Simulation summary

formula  space group  case  theory  remark  result
Chevrel-phase Mo6CoSe8  -  -  MACE-MPA-0 (machine-learned potential)  -  E_form -0.38 eV/atom
Ba2ZrRuO6  Fm-3m  -2% biaxial strain in the (001) plane  DFT (PBE)  -  average DOS within approximately ±0.2 eV of the Fermi level 0.261 states/eV per atom; spin polarization around the Fermi energy -95.38 %; highest spin magnetic moment among all atomic sites 1.385 Bohr magnetons; average in-plane stress (tensile positive) -7.599 GPa
ReCl6  R-3  at 4 GPa  DFT-LDA  -  magnetization M 0.00 μB/atom
CaCu5-type YCu5  P6/mmm  -  DFT (PBEsol)  -  E_form -0.20 eV/atom
Y2Ga3AlN6  P3m1  constrained to the Sc2Ga3AlN6 lattice  DFT (PBEsol)  -  orientationally averaged effective hole mass (harmonic average) 0.700 m₀
FeCoNi  I4mm  -  DFT (PBEsol)  -  atomic volume 10.6 Å^3/atom
Mn3PtCu2Al6  P2/m  at 4.5 GPa  DFT (PBE)  -  magnetization M 0.51 μB/atom
Sr2Pt2Cd  Immm  +2.25% [100]/[010] shear strain  PET-OMAD-S (machine-learned potential)  -  E_strained − E_unstrained 1.384 meV atom⁻¹; shear stress component 0.836 GPa
TiNb7N8  P2/m  -  PET-OMat-S (machine-learned potential)  -  lowest Γ-point phonon frequency excluding acoustic modes (imaginary reported as negative) -187.2 cm⁻¹
Pb5MgS4Se2  Amm2  -  DFT-LDA  doubtful: it includes the strain energy of another functional's geometry  E_form -0.59 eV/atom
Al2InGaO6  P-6m2  -  DFT (PBEsol)  -  electron effective mass 0.25 m₀
CaMgSn2  P4/mmm  -  optB88-vdW  -  atomic volume 26.0 Å^3/atom
MoReTe4  P-6m2  -  DFT-LDA  -  average DOS within approximately ±0.2 eV of the Fermi level 0.609 states/eV per atom; highest spin magnetic moment among all atomic sites 0.000 Bohr magnetons
litharge (PbO)  -  -1.5% biaxial (001) strain at constant perpendicular cell length  r2SCAN+D3(BJ)  -  E_strained − E_unstrained 4.822 meV atom⁻¹; average in-plane stress (tensile positive) -2.507 GPa
Ga3AlP4  Cm  (001) in-plane biaxial strain of -1.5%  DFT (PBE)  -  atomic volume 20.5 Å^3/atom
CoNiGeSi  Pmn21  -  DFT (PBE)  -  E_form -0.32 eV/atom
Cd4SeTe3  R-3m  -  DFT (PBE)  -  atomic volume 27.5 Å^3/atom
Nb2VO6  P42/mnm  -  PBE+U  -  highest spin magnetic moment among all atomic sites 2.500 Bohr magnetons
Sb2Te3  -  two-dimensional crystal, in-plane εxx = εyy = -0.5%  PBE+D3(BJ)  -  E_strained − E_unstrained 0.423 meV atom⁻¹; average in-plane stress (tensile positive) -0.407 N/m
SnSiO4  R-3m  -  DFT (PBE)  doubtful  orientationally averaged effective hole mass (harmonic average) 3.711 m₀
BaAl2TiO6  R32  -  r2SCAN meta-GGA  -  electron effective mass 1.07 m₀
CoPtAl2  Fm-3m  constrained to the CoNiAl2 lattice  r2SCAN meta-GGA  -  θD from the mean sound velocity 507.2 K
FeNi3Si2  P-3m1  constrained to the PdNi3Si2 lattice  DFT (PBE)  -  average DOS within approximately ±0.2 eV of the Fermi level 0.756 states/eV per atom; spin polarization around the Fermi energy -18.59 %; highest spin magnetic moment among all atomic sites 1.808 Bohr magnetons
Sn3SiO8  P2/m  -  LAK  -  electron effective mass 0.27 m₀